Compound  Symmetry  Case  Method  Remark  Result
VZr11O24  #25  (001) in-plane biaxial strain of +3%  HSEsol  -  maximum atom-resolved spin moment 0.775 Bohr magnetons
Mn4PbBa3O12  #164  -  PBE  not the ground state  total magnetic moment per atom 0.60 μB per atom
Zn3AuSbO6  #167  -  r2SCAN  doubtful  hole effective mass (harmonic mean over directions) 2.480 mₑ
ordered Cd0.25Zn0.75Te  #156  (0001) in-plane biaxial strain of -1.2%  PBEsol  -  relative change in the (0001) interplanar spacing 0.724 %